DFT results

## O_i near the a-HfO₂/a-In₃GaZn₂O₈ interface, 0.5 Å into the amorphous In₃GaZn₂O₈ layer from interface #2, charge-0 geometry bonded to 1 Hf + 1 O + 2 Zn, charge--2 geometry bonded to 2 Hf + 1 Zn
TASK results
remark: one site in one model; a metastable level in HSE06; the glass itself may hold the carrier; includes a wider rearrangement of the stack; the defect moves or rebonds away from this site; the same calculation in HSE06 missed its lab check
defect level (0/-1) above E_V of a-In₃GaZn₂O₈: 1.07 eV
defect level (-1/-2) above E_V of a-In₃GaZn₂O₈: 0.25 eV